crystal	system	method	remark	result
amorphous InGaZnO4 of low density (5.24 g/cm³)	O atom (bonded to 2 Ga and 1 Zn; 2.50 Å from the defect) at interstitial H (charge -1; as a hydroxyl; nearest metals Zn at 2.5 Å, Zn at 2.6 Å, In at 2.8 Å, Ga at 2.9 Å and Zn at 3.1 Å)	LAK on r²SCAN geometries	such values missed their lab check; a learned potential made the glass; the structure isn't a minimum in HSE06; metals trap two of the electrons, and in HSE06 such forms are almost never as stable as charge +1	quadrupole coupling C_Q of ¹⁷O 4.81 MHz
Zr_Ti point defect 4.2 Å beneath the Al-terminated (110) surface of γ-TiAl	indices in the basis of the four-atom cell's lattice vectors	r²SCAN+rVV10 on rescaled rev-vdW-DF2 geometries	the same calculation in rev-vdW-DF2 missed its lab check on pure metals; the slab may have a lower magnetic state	substitution energy (Zr taken from solid Zr, Ti returned to solid Ti) 0.12 eV